Simulation summary

According to transition-state theory on rev-vdW-DF2//r2SCAN+rVV10, the reaction O-[C3H9Si]* + Ru(EtCp)2 → O-Ru(EtCp)* + [C3H9Si]EtCp (Ru(EtCp)2 = bis(ethylcyclopentadienyl)ruthenium) at a full inhibitor layer of (dimethylamino)trimethylsilane (bound by SiMe3(NMe2) + H* → SiC3H9* + C2H7N; 0.7 per nm²) on methylated amorphous SiO$_2$ with 2.8 Si-CH$_3$/nm² and 1.4 OH/nm² (model of SiOCH) (1.45 nm² cell, gas at 10 Pa) (remark: not checked against measurements; a higher saddle may lie on the way; from a constrained structure, not a true saddle; one patch of a glass that a learned potential made; the slab may have a lower form; with estimated vibrations) has a log10 of the rate constant of the reaction from the adsorbed state in s⁻¹ (250 °C) of -22.3.